Computed values

Task: estimate the r2SCAN+SOC result for BaCdPb in P63/mmc.
Answer: formation energy -0.62 eV per atom

Q: What does DFT (r2SCAN) give for Pb₃Zn₂SeTe₄ in No. 160?
A: The formation energy is -0.40 eV per atom.

Q: What does PET-MAD-S 1.6 (machine-learned potential) give for AlIn₄P₄Sb in No. 1?
A: The formation energy is -0.37 eV per atom.

Q: What does DFT-LDA give for Cd₂Sn₂As₂PSb in No. 5?
A: The formation energy is -0.05 eV per atom.

Q: What does DFT (PBEsol) give for NaSe3 in Imm2?
A: The formation energy is -0.37 eV per atom.

Q: What does DFT (r2SCAN) give for Ti₂FeSn₃ in No. 65 (remark: not the ground state; doubtful)?
A: The formation energy is -0.16 eV per atom.

Q: What does DFT-LDA give for Rh5Al in P4/mmm?
A: The formation energy is -0.28 eV per atom.

Q: What does MACE-MPA-0 (machine-learned potential) give for HfW₂NbSi₄ in No. 6?
A: The formation energy is -0.31 eV per atom.

Task: estimate the DFT (r2SCAN) result for In₂Al₂P₃Sb in No. 38.
Answer: formation energy -0.41 eV per atom

Task: estimate the MACE-MPA-0 (machine-learned potential) result for K₄AuCl₃ in No. 221.
Answer: formation energy -1.60 eV per atom

Task: estimate the DFT-LDA result for Au₂InAlS₂Se₂ in No. 1 (remark: doubtful: it includes the strain energy of another functional's geometry).
Answer: formation energy -0.41 eV per atom

Task: estimate the r2SCAN+rVV10 result for W2V2SSe7 in P3m1.
Answer: formation energy -0.77 eV per atom